Calculated properties

When the reaction O-SiH(NMe2)2* + OH → O-SiH(NMe2)(OH)* + NMe2 (ligand's substitution by a radical; following O-H* + SiH(NMe2)3 → O-SiH(NMe2)2* + HNMe2; the grafted Si is bonded to one O of the surface) on (101) face of α-cristobalite (SiO2) bearing 4.9 single silanols (≡Si–OH) per square nanometre (simulation cell of area 1.63 nm²) is calculated with transition-state theory on HSE06-D3(BJ)//r²SCAN+rVV10 with a ωB97M-V cluster correction (remark: not checked against measurements; a higher saddle may lie on the way; an electron probably moves, or a bond changes, on adsorption; the products lie above the transition state; the surface has already gained unpaired spins), the log10 of the rate constant (s⁻¹) for reaction from the adsorbed state at 100 °C is 10.2, the log10 of the rate constant (s⁻¹) for reaction from the adsorbed state at 200 °C is 10.9, the log10 of the rate constant (s⁻¹) for reaction from the adsorbed state at 300 °C is 11.3 and the log10 of the rate constant (s⁻¹) for reaction from the adsorbed state at 400 °C is 11.6.